Calculated properties

Q: What does r2SCAN+rVV10//rev-vdW-DF2 give for the surface reaction SiI3CH3* → CH3* + SiI3* on the Si termination of HfSi(210) indexed with b < c < a (remark: the same calculation in rev-vdW-DF2 missed its lab check; an adsorbate has partly split; it probably has a faster way to split; only an estimate, as no saddle converged)?
A: The Ea from the adsorbed reactant is 0.95 eV.

Task: estimate the binary-encounter-Bethe (BEB) theory on G0W0 levels//ωB97X-D3(BJ) result for gaseous LaCl2(OSiMe3) (name: dichloro(trimethylsiloxo)lanthanum) (remark: not checked against measurements).
Answer: total ionisation cross section σ_ion for 12 eV electrons 0.852 Å², total ionisation cross section σ_ion for 15 eV electrons 4.42 Å², total ionisation cross section σ_ion for 20 eV electrons 10.9 Å², total ionisation cross section σ_ion for 30 eV electrons 19.4 Å², total ionisation cross section σ_ion for 50 eV electrons 26.0 Å² and total ionisation cross section σ_ion for 70 eV electrons 27.1 Å²

Q: What does HSE06 on r2SCAN geometries give for heavily silicon-doped InN (P63mc, 6.25% of the indium replaced, 2.0×10²¹ dopant atoms/cm³) (without spin-orbit coupling, periodic arrangement of neutral dopant atoms, undoped bulk r2SCAN cell dimensions) (remark: not checked against measurements)?
A: The band velocity at EF normalised to the undoped value after correction for band folding by the dopant array is 0.95, the unfolded-band spectral weight at kF is 82 %, the Si-derived fraction of the band at the Fermi level EF is 2.7 % and the percentage contribution of the replaced atom to the undoped band at the Fermi level is 2.5 %.

Task: estimate the HSE06 result for Si on B's site next to a vacancy of B in BN in F-43m (in its lowest form at each charge) (remark: not checked against measurements).
Answer: Fermi level above EV at which the stable charge state changes between 0 and -1, for a hydrostatic volume change of -1.5% 2.172 eV, Fermi level above EV at which the stable charge state changes between 0 and -1, for a hydrostatic volume change of +1.5% 2.136 eV, (0/-1) transition level above the valence band maximum under -2% biaxial (001) in-plane strain, for the lowest-energy orientation 2.148 eV, (0/-1) transition level above the valence band maximum under +2% biaxial (001) in-plane strain, for the lowest-energy orientation 1.953 eV, defect level E(0/-1) − Ev in the most stable orientation, uniaxially stressed along [110] to -1% strain 2.065 eV and defect level E(0/-1) − Ev in the most stable orientation, uniaxially stressed along [110] to +1% strain 2.096 eV

Task: estimate the PBEsol result for Ba-substituted Pbca Hf0.5Zr0.5O2 (antipolar orthorhombic), Ba/(all cations) = 6.25%, compensating O vacancy site fraction = 3.12% (εxx = εyy = +2% referred to the polar phase's (111) plane, this phase's own lowest-energy orientation, one SQS realization, Hf15Zr15Ba2O62) (remark: not checked against measurements).
Answer: shortest pseudocubic lattice parameter 5.052 Å, intermediate pseudocubic lattice constant 5.164 Å and largest pseudocubic lattice parameter 5.324 Å

Task: estimate the LAK ΔSCF on r2SCAN geometries result for a Ga atom (neighbours O at 1.82, 1.82, 1.85, 2.10 and 2.19 Å; nearest metal Ga at 2.94 Å; 2.52 Å from the defect) at interstitial H (charge +1; as a hydroxyl; nearest metals Ga at 2.5 Å, Ga at 2.5 Å, Ga at 2.6 Å, Ga at 2.8 Å and Ga at 2.8 Å) in amorphous form of Ga2O3 (remark: not checked against measurements; a learned potential made the glass; without the cell's charged background, about 0.2 eV higher per unit of positive charge).
Answer: ΔEB(Ga 2p) with respect to the pristine-film Ga average 0.12 eV

Q: What does r2SCAN+rVV10 give for ZnO, layered hexagonal, buckling suppressed by constraint, Cd dopant on 25% of cation sites (wz (0001) in-plane lattice, ε∥ = +1%, 1 SQS, Zn36Cd12O48)?
A: The crystal volume per cation-sublattice site is 23.38 Å^3, the unit-cell c/a ratio is 1.433 and the half the trace of the in-plane stress tensor (tensile positive) is -12.6 GPa.

Q: What does r2SCAN+rVV10 give for a wurtzite-type AlN(0001) capacitor with O-terminated RuO2(101) electrodes at zero bias (8 cation planes thick, rutile RuO2 strained to fit the film, single domain, polarized from bottom to top, with one N vacancy in the outermost layer at the top interface, one per 50 Å², neutral cell) (remark: not checked against measurements; an electrode reconstructed)?
A: The uncorrected E_vac relative to N2 at 0 K is 4.35 eV, the net electrons gained by the bottom electrode's host atoms from the defect (QTAIM) is 0.02 and the Bader electron transfer ΔN (defect → top-electrode atoms) is 0.56.

Q: What does HSE06 on r2SCAN geometries give for an O atom (bonded to 1 In, 1 Ga and 1 Zn; 2.93 Å from the defect) at an O vacancy with one H 3.6 Å away (charge -1; as H on metal; the missing O was bonded to 3 In and 1 Ga; the metals nearest to the vacant site are Zn at 1.5 Å, Ga at 1.6 Å, In at 2.5 Å, Zn at 2.8 Å and Zn at 3.5 Å) in non-crystalline In–Ga–Zn oxide with [In]:[Ga]:[Zn] = 3:1:2 (remark: such values missed their lab check; a learned potential made the glass; it may ionize in a larger cell; metals trap two of the electrons, and in HSE06 such forms are almost never as stable as charge +1)?
A: The C_Q (e²qQ/h) of ¹⁷O is 4.33 MHz.

Task: estimate the r2SCAN+rVV10 result for HfCp(NMe2)3 adsorbed on bare C54-TiSi2(001) (molecular adsorbate, areal density 0.64 nm⁻²) (remark: not checked against measurements; partly dissociated, with a bond stretched by over 18%; the thin slab distorts; the surface is metastable, as it has a lower form; at best metastable, as a reacted form is lower in r2SCAN+rVV10).
Answer: adsorbate binding energy Eb (more negative = stronger binding) -2.17 eV

Task: estimate the r2SCAN result for an O atom (bonded to 2 Ga and 1 Zn at 1.84 to 1.98 Å) in amorphous GaZnO_x (Ga/Zn = 2/1) (quenched sample no. 4, free of defects) (remark: such values missed their lab check; a learned potential made the glass).
Answer: C_Q (e²qQ/h) of ¹⁷O -2.04 MHz and electric field gradient asymmetry parameter 0.85

Q: What does rev-vdW-DF2 give for Sn_2 on single-layer MoSe2 (most stable structure located, not reacted with the substrate) (remark: the same calculation in r2SCAN+rVV10 missed its lab check)?
A: The energy gain per atom on clustering of isolated adatoms (positive if clustering is favorable) is 0.86 eV and the detachment energy of one atom to an isolated adatom is 1.73 eV.

Q: What does RPBE//rev-vdW-DF2 give for the HN(CH3)2–NiSi(010) adsorption system (nickel/silicon surface termination, Miller indices in the b < a < c setting) (remark: the same calculation in rev-vdW-DF2 missed its lab check)?
A: The adsorption energy ΔE_ads (exothermic negative) is -0.55 eV and the formation energy referenced to gas-phase CH4, NH3 and H2 is 1.64 eV.

Task: estimate the LAK on r2SCAN geometries result for a Zn atom (bonded to 4 O; 2.57 Å from the defect) at an O vacancy holding two H (charge +2; as one H on metal and a hydroxyl; the missing O was bonded to 2 Ga and 1 Zn; nearest metals Ga at 1.6 Å, Zn at 2.7 Å, Ga at 2.8 Å, Ga at 2.8 Å and Ga at 3.1 Å) in non-crystalline In–Ga–Zn oxide with [In]:[Ga]:[Zn] = 1:2:1 (remark: such values missed their lab check; a learned potential made the glass).
Answer: QCC C_Q for Zn-67 -22.3 MHz

Task: estimate the r2SCAN molecular dynamics result for the recoil ejection of F from the surface of a-InGaZnO4, initially bare, after adding HF at 6.0 nm⁻² (0 K, 1.16 nm² cell, F kicked outward along the normal, 1 F-Zn and 1 F-In bonds to the surface, 0.38 Å below the topmost atom) (remark: not checked against measurements; the fragment may still share charge with the slab where its flight was stopped; a learned potential made the glass).
Answer: critical recoil energy 6.01 eV and recoil threshold in units of the frozen-atom removal energy 1.05

Q: What does RPBE on r2SCAN geometries give for Hf vacancy hopping in HfC in Fm-3m, No. 225 (self-diffusion, X-rich limits taken at the pure elements or where vacancies form spontaneously, without other compounds of the system) (remark: the same calculation in r2SCAN missed its lab check; a lower path may be missing; diffusion in real samples may be far faster)?
A: The activation energy for diffusion including vacancy formation in the hafnium-rich limit is 12.04 eV and the activation energy for diffusion including vacancy formation in the carbon-rich limit is 10.92 eV.